{"formula": "Fe2Co2PdPtNi2", "sg": "R3m", "case": "m/n superlattice, m = 2, n = 2", "xc": "DFT (PBE)", "density of states within about 0.4 eV of the Fermi level [states/eV per atom]": 1.294, "spin polarisation near the Fermi level [%]": -68.73, "largest spin moment on one atom [μB]": 2.870}
{"formula": "HfZrGeSiO8", "sg": "I-4", "case": "m/n superlattice, m = 1, n = 1", "xc": "r2SCAN meta-GGA", "density [g/cm³]": 6.853, "mean distance to the nearest neighbour [Å]": 1.783, "lattice constant a [Å]": 4.796, "lattice constant c [Å]": 10.50, "mean distance from Hf to its 8 nearest neighbours [Å]": 2.185, "mean distance from Zr to its 8 nearest neighbours [Å]": 2.212}